First-principles data

With r2SCAN+rVV10, we obtain for SiMe3Cl adsorbed on hydroxylated monoclinic HfO2(-111), with 2.3 terminal OH and 2.3 bridging OH per nm² (0.76 intact molecules per nm²) (remark: at best metastable, as a reacted form is lower in r2SCAN+rVV10) a shortest bond from adsorbate Cl to surface Hf of 2.85 Å and a largest change in Si-Cl bond length on adsorption of 0.059 Å.
With rev-vdW-DF2, we obtain for SiCl4 adsorbed on Si-terminated HfSi(210) (axes b < c < a) a shortest bond from adsorbate Cl to surface Hf of 2.79 Å and a longest Cl-Si bond length within the adsorbate of 2.09 Å.